{"formula": "AuCl₂Cs", "sg": "R3̄m", "case": "non-spin-polarized", "xc": "r2SCAN+rVV10", "crystallographic density Dx [g/cm³]": 5.03, "cohesive energy [eV atom⁻¹]": 3.13}